Computed values

bixbyite yttrium sesquioxide, Si–Si complex (Si_Y–Si_Y), charge +1, spin 1/2, on the Y site with 6 O at a mean 2.28 Å and the Y site with 6 O at a mean 2.28 Å, about C1 symmetry, nucleus: Y with 6 O at 2.25 to 2.81 Å, 3.82 Å from the atom with the most spin / r²SCAN on HSE06 geometries (remark: hardly checked against measurements for such a metal; this charge is never the stable one; the orbital term is left out, and may be large; the isotropic part lacks core polarization) / isotropic ⁸⁹Y hyperfine coupling a -64.9 MHz / axial ⁸⁹Y hyperfine coupling b (A∥ = a + 2b) -5.57 MHz